r2SCAN-D4//PBE0-D3(BJ) predicts that the gas-phase reaction AlH2(SH) → AlH + H2S (remark: not checked against measurements) has an enthalpy of activation at 298 K (one step) of 260.2 kJ mol⁻¹.

CCSD(T)//ωB97X-D3(BJ) gives the gas-phase silylation reaction HfCl₄ + Si₂H₆ → Hf(SiH₃)Cl₃ + SiH₃Cl (remark: not checked against measurements; its basis overbinds saddles with such heavy atoms, so the barrier is probably too low) a ΔH‡(298 K) relative to separated reactants on the singlet surface of 158.3 kJ mol⁻¹.

ωB97M(2)//ωB97M-V gives the gas-phase reaction SbI3 + NH3 → SbI2(NH2) + HI (remark: not checked against measurements; the saddle lies below the separated products; the barrier from the reactants' complex may be much higher) an enthalpy of activation, ΔH‡, at T = 298 K for a single step, with separated reactants as the zero of enthalpy of 72.0 kJ mol⁻¹.

RPBE//ωB97M-V predicts that the gas-phase reaction Ru(CH2CHCH2)2(cod) → RuH(CH2CHCH2)(cod) + CH2CCH2 (cod: 1,5-cyclooctadiene) (remark: the same calculation in ωB97M-V missed its lab check on main-group barriers; the saddle lies below the separated products; a bond opens before this saddle, over an unknown barrier) has an activation enthalpy at 298 K (one step) of 117.2 kJ mol⁻¹.